Simulation summary

Within PET-MAD-S 1.6 (machine-learned potential), ordered Mg₀.₅Zn₀.₅O (P-6m2) (+0.8% uniaxial strain along [1-100]) is found to have an orientation-averaged phonon thermal conductivity at 300 K of 28.37 W m⁻¹ K⁻¹, a phonon thermal conductivity perpendicular to the c-axis at 300 K of 24.33 W m⁻¹ K⁻¹, a lattice contribution to the c-axis thermal conductivity at 300 K of 36.44 W m⁻¹ K⁻¹ and a Tr(κ_L)/3 at 300 K with zero isotopic mass variance of 29.63 W m⁻¹ K⁻¹.
ZrCo₂P₂ (P-3m1) was studied in DFT-PBEsol, where its formation energy equals -1.04 eV atom⁻¹.